Computed values

Formula & Symmetry & Theory & Result \\
\hline
MgCu$_2$GeTe$_4$ & I$\bar{4}$, No. 82 & MACE-MPA-0+D3(BJ) (machine-learned potential) & Hill shear modulus 12.65 GPa; polycrystalline Young's modulus (Hill) 34.86 GPa; elastic modulus C$_{11}$ 56.67 GPa; elastic modulus C$_{12}$ 41.45 GPa; elastic modulus C$_{13}$ 43.37 GPa; elastic modulus C$_{33}$ 59.48 GPa \\
Li2CdGeTe4 & I-42m & PET-OMat-S (machine-learned potential) & Hill shear modulus 11.81 GPa; polycrystalline Young's modulus (Hill) 30.80 GPa; elastic modulus C$_{11}$ 38.20 GPa; elastic modulus C$_{12}$ 25.12 GPa; elastic modulus C$_{13}$ 19.35 GPa; elastic modulus C$_{33}$ 33.36 GPa \\
ordered CuIn$_{0.5}$Ga$_{0.5}$O$_2$ & R$\bar{3}$m, No. 166 & DFT-PBEsol & Hill shear modulus 44.08 GPa; polycrystalline Young's modulus (Hill) 120.2 GPa; elastic modulus C$_{11}$ 188.2 GPa; elastic modulus C$_{12}$ 86.73 GPa; elastic modulus C$_{13}$ 111.9 GPa \\
Tl$_3$RuY$_3$Ge$_2$ & P$\bar{6}$2m, No. 189 & PET-MAD-S 1.6 (machine-learned potential) & Hill shear modulus 38.56 GPa; polycrystalline Young's modulus (Hill) 99.04 GPa; elastic modulus C$_{11}$ 118.7 GPa; elastic modulus C$_{12}$ 48.32 GPa; elastic modulus C$_{13}$ 57.90 GPa; elastic modulus C$_{33}$ 123.8 GPa \\